Compound  Case  Functional  Remark  Result
subsurface hydrogen occupying an interstitial position in Al-terminated RuAl(100)  H: 1.4 at./nm², strongest-binding site ≤ 2.15 Å deep  rev-vdW-DF2  has an imaginary mode, so a lower structure may lie near  imaginary vibrational frequency of H in the fixed host (lowest of three modes) 165 cm⁻¹; imaginary vibrational frequency of H in the fixed host (middle of three modes) 111 cm⁻¹; ν_max(H) (highest of 3 modes, fixed host) 2066 cm⁻¹
one additional H atom incorporated in an amorphous WSi2 matrix  highest transition state along the easiest infinite diffusion path in a single cell, W neighbor distances 1.81/1.82/1.86 Å  DFT (r2SCAN)  a learned potential made the glass  imaginary vibrational frequency of H in the fixed host (lowest of three modes) 379 cm⁻¹; median of the three hydrogen vibration frequencies in the frozen-host approximation 1491 cm⁻¹; hydrogen vibrational wavenumber in the fixed host (highest of three modes) 1699 cm⁻¹
one additional H atom incorporated in an amorphous Ta4N5 matrix  in one cell, at the highest saddle of the easiest endless path, with nearby atoms N 1.25, N 1.36, Ta 2.06, Ta 2.40, Ta 2.59 Å away  DFT (r2SCAN)  a learned potential made the glass  imaginary vibrational frequency of H in the fixed host (lowest of three modes) 1162 cm⁻¹; median of the three hydrogen vibration frequencies in the frozen-host approximation 1032 cm⁻¹; hydrogen vibrational wavenumber in the fixed host (highest of three modes) 1503 cm⁻¹
one additional H atom incorporated in an amorphous Ru50Ta50 matrix  highest transition state along the easiest infinite diffusion path in a single cell, Ta neighbor distances 1.79/1.81/1.82 Å  DFT (r2SCAN)  a learned potential made the glass  imaginary vibrational frequency of H in the fixed host (lowest of three modes) 585 cm⁻¹; median of the three hydrogen vibration frequencies in the frozen-host approximation 1767 cm⁻¹; hydrogen vibrational wavenumber in the fixed host (highest of three modes) 1948 cm⁻¹
an extra H atom in amorphous Ti42Si8N50  in one cell, at the highest saddle of the easiest endless path, with nearby atoms N 1.51, Ti 1.88, Si 1.94 Å away  DFT (r2SCAN)  a learned potential made the glass  imaginary vibrational frequency of H in the fixed host (lowest of three modes) 1265 cm⁻¹; median of the three hydrogen vibration frequencies in the frozen-host approximation 870 cm⁻¹; hydrogen vibrational wavenumber in the fixed host (highest of three modes) 1231 cm⁻¹
one additional H atom incorporated in an amorphous Cu50Zr50 matrix  highest transition state along the easiest infinite diffusion path in a single cell, Zr neighbor distances 1.91/1.92/1.92 Å  DFT (r2SCAN)  a learned potential made the glass  imaginary vibrational frequency of H in the fixed host (lowest of three modes) 573 cm⁻¹; median of the three hydrogen vibration frequencies in the frozen-host approximation 1594 cm⁻¹; hydrogen vibrational wavenumber in the fixed host (highest of three modes) 1657 cm⁻¹
one additional H atom incorporated in an amorphous WN matrix  in one cell, at the highest saddle of the easiest endless path, with nearby atoms N 1.42, W 1.83, W 2.03 Å away  DFT (r2SCAN)  a learned potential made the glass  imaginary vibrational frequency of H in the fixed host (lowest of three modes) 1024 cm⁻¹; median of the three hydrogen vibration frequencies in the frozen-host approximation 649 cm⁻¹; hydrogen vibrational wavenumber in the fixed host (highest of three modes) 1606 cm⁻¹